compound & space group & case & method & remark & specific surface energy [J m-2] \\
\hline
NH₄At & P4̄3m & (110) slab, t_film = 9.2 Å & SG4 & doubtful: it includes the strain energy of another functional's geometry & 0.12 \\
Ag₂SiSe₃ & P2₁/c & (010) slab, t_film = 3.4 Å & DFT (PBEsol) & - & 0.28 \\
ScNiSn & F4̄3m & (110) slab, t_film = 10.8 Å & r²SCAN+rVV10 & doubtful: it includes the strain energy of another functional's geometry & 1.55 \\
TaNi3 & P63/mmc & (10-10) surface, 8.8 Å film & r2SCAN meta-GGA & doubtful: the cell's symmetry or starting geometry may have kept it from a lower structure & 2.56 \\
Ca₅Zn₄Ga & P4/mmm & (101) slab, t_film = 10.6 Å & HSE06 hybrid DFT & doubtful: it includes the strain energy of another functional's geometry & 0.81 \\
LaIrRhAs₂ & P4/nmm & (100) slab, t_film = 8.6 Å & r²SCAN+D3(BJ)-ATM+SOC & doubtful: it includes the strain energy of another functional's geometry & 1.25 \\
LuMoO₄Cl & P1̄ & (001) slab, t_film = 13.0 Å & r2SCAN meta-GGA & - & 0.42 \\
HfTa₄Nb₅ & P4/mmm & (101) slab, t_film = 9.7 Å & r²SCAN+D3(BJ)-ATM+SOC & doubtful: it includes the strain energy of another functional's geometry & 2.68 \\
RuO₂ & C2/m & (100) slab, t_film = 6.9 Å & r2SCAN meta-GGA & - & 1.29 \\
Mg₂YAu & Cmcm & (001) slab, t_film = 12.0 Å & PET-OMAD-S (machine-learned potential) & - & 1.00 \\
chalcopyrite AgInSe₂ & I4̄2d & (110) slab, t_film = 8.6 Å & DFT-LDA & doubtful: it includes the strain energy of another functional's geometry & 0.43 \\
Pt3Ga & I4/mcm & (101) surface, 6.7 Å film & r²SCAN+SOC & doubtful: it includes the strain energy of another functional's geometry & 1.62 \\
Fe₅Ni₆Cu & Cmmm & (010) slab, t_film = 5.3 Å & r2SCAN meta-GGA & - & 2.54 \\
Mg₈Rh₂Au & C2/m & (001) slab, t_film = 12.4 Å & BEEF-vdW & doubtful: it includes the strain energy of another functional's geometry & 1.19 \\
Mg₃Y₄Bi & R3̄m & (112̄0) slab, t_film = 10.6 Å & DFT (PBEsol) & - & 0.94 \\
KTlCl₂ & Fm3̄m & (110) slab, t_film = 10.6 Å & WC & doubtful: it includes the strain energy of another functional's geometry & 0.23 \\